Calculated properties

Task: estimate the r²SCAN result for rhombohedral MnZnTe2 (R-3m, #166).
Answer: net moment 1.12 μB per atom

Task: estimate the PBE result for Cd3BiO8 (R-3m).
Answer: density 5.178 g/cm³, mean distance to the nearest neighbour 2.168 Å, lattice constant a 6.790 Å, lattice constant c 16.25 Å and mean distance from the Cd site to its 6 nearest neighbours 2.250 Å

Q: What does PBEsol give for hexagonal ZrMoN2 (P-6m2, #187) (P = 5 GPa)?
A: The lattice constant a is 2.962 Å, the lattice constant c is 5.537 Å, the density is 8.496 g/cm³, the mean distance to the nearest neighbour is 2.166 Å, the shortest distance from Mo to its first shell of neighbours is 2.130 Å and the longest distance from Mo to its first shell of neighbours is 2.130 Å.

Task: estimate the PBEsol result for Zn4HfSnO8 (P2/m).
Answer: energy of formation -1.96 eV per atom

Experimentally, unstrained WB2 (W2B5 type, P63/mmc) has a = 2.985, c = 13.878 Å (arc-melted, X-ray powder diffraction). Experimentally, unstrained WB2 (hexagonal) has a density of 12.75 g/cm³.
Task: estimate the PBE result for ω-WB2 (-1% biaxial strain parallel to (10-10)).
Answer: lattice constant c 13.92 Å, density 12.47 g/cm³, mean distance to the nearest neighbour 1.931 Å, shortest distance from B to its first shell of neighbours 1.733 Å, longest distance from B to its first shell of neighbours 1.860 Å and strain normal to the (10-10) plane 0.549 %

Task: estimate the rSCAN result for trigonal CaIn2Si2O8 (P-3c1, #165) (remark: doubtful: it includes the strain energy of another functional's geometry).
Answer: energy of formation -2.61 eV per atom

Task: estimate the LDA result for Mg2GeSiN4 (P21).
Answer: mean electron mass 0.33 electron masses

Q: What does PBE give for tetragonal TiNiSi2 (P4/mmm, #123)?
A: The energy of formation is -0.51 eV per atom.

Task: estimate the PBE result for a 2D form of TaSnS4 (strained -1.2% along both in-plane axes).
Answer: density of states within about 0.2 eV of the Fermi level 0.432 states/eV per atom and mean in-plane stress, positive in tension -0.979 N/m

Task: estimate the revPBE+D3(BJ) result for a sheet of ZnCl2 (+2% biaxial strain in its plane).
Answer: lowest optical phonon at the zone centre (negative if imaginary) 116.6 cm⁻¹

Q: What does RPBE give for orthorhombic ordered NiGe0.5Si0.5 (Pmc21, #26) (ε = -3.6% along [100], all other strain components zero) (remark: doubtful: it includes the strain energy of another functional's geometry)?
A: The energy relative to the unstrained cell is 43.19 meV/atom.

Task: estimate the PBEsol result for tetragonal ordered In0.5Al0.5P (P-4m2, #115) (-0.5% biaxial strain parallel to (001)).
Answer: static permittivity 12.0

Q: What does MACE-MPA-0 (machine-learned potential) give for WReS6 (P4/m)?
A: The volume is 21.2 Å³ per atom.

Task: estimate the TPSS result for orthorhombic Na2PtO2 (Immm, #71) (+2.4% (001) biaxial strain, out-of-plane dimension fixed).
Answer: mean electron mass 0.92 electron masses

Q: What does PBE give for tetragonal La2YAl3O9 (P4/mmm, #123) (+0.75% biaxial strain parallel to (001))?
A: The mean electron mass is 0.56 electron masses.

Task: estimate the PBEsol result for rhombohedral ScZnInO4 (R3m, #160) (+2.25% (11-20) biaxial strain, out-of-plane dimension fixed).
Answer: mean electron mass 0.24 electron masses

Q: What does LDA give for trigonal MgHg2Zn3Se6 (P31m, #157)?
A: The hole mass (harmonic mean over directions) is 0.164 m_e.

When Sb (trigonal, R-3m) is measured, the bulk modulus is 42 GPa.
Task: estimate the PBE+D3(BJ) result for Sb (R-3m) (started as P21/m).
Answer: bulk modulus 63 GPa

Task: estimate the PBE result for pyrophanite (MnTiO3) (R-3, #148) (-4.5% (0001) biaxial strain, out-of-plane dimension fixed).
Answer: net moment 0.00 μB per atom

Q: What does PBE give for orthorhombic NbWO4 (Pmn21, #31) (+2.4% biaxial strain parallel to (001))?
A: The longest distance from O to its first shell of neighbours is 2.101 Å and the strain normal to the (001) plane is -2.875 %.

Task: estimate the PBE result for rhombohedral PbFe2ZrO6 (R3, #146) (+1% uniaxial strain parallel to [0001]) (remark: doubtful: the k-points may have missed a band edge, or a crossing of bands).
Answer: mean electron mass 7.89 electron masses

Task: estimate the HSE06@PBE result for monoclinic NaBiO2 (C2/c, #15) (-1.5% uniaxial strain parallel to [001]).
Answer: theoretical band gap 2.03 eV

Task: estimate the PBEsol result for monoclinic NiPtAg6Cu8 (Pm, #6) (-1.2% biaxial strain parallel to (010)) (remark: doubtful).
Answer: energy relative to the unstrained cell 2.715 meV/atom

Task: estimate the BLYP result for cubic perovskite PbSnO3 (Pm-3m, #221) (remark: without LO-TO splitting).
Answer: top optical phonon 588 cm⁻¹